GaN (P63mc) with Sn on 2.78% of the N sites (1.2×10²¹ cm⁻³) (periodic array of neutral dopants, at the undoped r2SCAN lattice, no spin-orbit coupling) was studied in HSE06 on r2SCAN geometries (remark: not checked against measurements), where its atom-projected weight of Sn at the conduction band edge E<sub>C</sub> equals 1.0 % and its CBM spin splitting (minority − majority) equals 0.013 eV.